formula & system & functional & remark & result \\
\hline
amorphous indium gallium oxide with an atomic In:Ga ratio of 1:1 & 108 O atoms, defect-free, quenched sample 5 & r2SCAN meta-GGA & such values missed their lab check; a learned potential made the glass & avg. ¹⁷O QCC magnitude (C_Q, all sites) 4.38 MHz; mean absolute ¹⁷O C_Q of the 80 OM3 sites (M = metal) 4.92 MHz; mean absolute ¹⁷O C_Q of the 27 OM4 sites (M = metal) 2.85 MHz \\
amorphous phase of In-Ga-Zn-O with 3:2:1 cation stoichiometry & 102 O atoms, defect-free, quenched sample 3 & HSE06 on r²SCAN geometries & such values missed their lab check; a learned potential made the glass & avg. ¹⁷O QCC magnitude (C_Q, all sites) 3.79 MHz; mean absolute ¹⁷O C_Q of the 49 OM3 sites (M = metal) 4.88 MHz; mean absolute ¹⁷O C_Q of the 52 OM4 sites (M = metal) 2.80 MHz \\